Computed values

We ran PBEsol on Ta$_4$FeCu$_3$ [P4/mmm] (using the Zr$_4$FeCu$_3$ cell parameters) and found that its DOS near E$_F$ (about ±0.2 eV) is 0.832 states/eV per atom, its spin polarization near E$_F$ is 17.83 % and its largest single-site spin moment (m$_{max}$) is 1.472 μ_B.